{"formula": "monoclinic KLiYF5", "sg": "P2_1/c, no. 14", "case": "v_F defect, 4e Wyckoff site, (x, y, z) = (0.04, 0.51, 0.82)", "xc": "r²SCAN with HSE06 band edges", "unpaired electron count at charge +1": 0.00, "unpaired electron count at charge 0": 1, "unpaired electron count at charge -1": 0.00}